Simulation summary

[DFT (r2SCAN)] HoPtAu(10-10) surface (P-62m): surface energy = 1.36 J m-2
[DFT (r2SCAN)] Cr₂FeP₃(101) surface (Pnma): surface energy = 1.74 J m-2
[r²SCAN+rVV10] Ge₆AsTe₆Br₃(0001) surface (R3m) (remark: may be polar): surface energy = 0.16 J m-2
[DFT (r2SCAN)] high quartz (silicon dioxide), (11-20)-oriented surface: surface energy = 0.97 J m-2 [experimental value: SiO2 (quartz, P3121): surface energy = 0.76 J/m² (single crystal, (11-20) face, 298 K, double cantilever cleavage)]
[DFT (r2SCAN)] W3Al (Pm-3n), (321) surface: surface energy = 3.33 J m-2
[DFT (r2SCAN)] Ca₂MnAl₃(21-30) surface (P6₃/mmc): surface energy = 1.03 J m-2
[r²SCAN+rVV10] ε-indium monoselenide(0001) surface: surface energy = 0.13 J m-2
[DFT (r2SCAN)] LiBaLaIrO₆(110) surface (F-43m): surface energy = 0.80 J m-2
[DFT (r2SCAN)] PtGeF₆(311) surface (Fm-3m) (remark: perhaps lowered by a distortion): surface energy = 0.19 J m-2
[r²SCAN+rVV10] Nb4Fe4CoSb4 (P-43m), (221) surface: surface energy = 1.97 J m-2
[DFT (r2SCAN)] LiCuMnSe₂(11-20) surface (P3m1): surface energy = 0.53 J m-2
[DFT (r2SCAN)] Mn₅PdPt₄(101) surface (P4/m): surface energy = 2.12 J m-2
[r²SCAN+rVV10] Hg₄Po₃Te(210) surface (P-43m): surface energy = 0.29 J m-2
[r²SCAN+rVV10] cubic elpasolite Cs₂NaEuF₆(210) surface: surface energy = 0.48 J m-2
[DFT (r2SCAN)] rock-salt magnesium selenide(100) surface: surface energy = 0.40 J m-2
[DFT (r2SCAN)] MgZnTe2 (Pna21), (110) surface: surface energy = 0.29 J m-2